* Li2Ta2CN2 (R-3m): r2SCAN mean atomic volume 10 Å³ per atom
* MgAu₄Sn₅ (C2/m, no. 12): r2SCAN ΔEf -0.2 eV per atom
* Li₃YBi₂ (I4̄2d, no. 122): r2SCAN net magnetic moment μ 0.0 μB per atom
* NaZnAs (P4/nmm, no. 129): r2SCANh calculated Eg 1.4 eV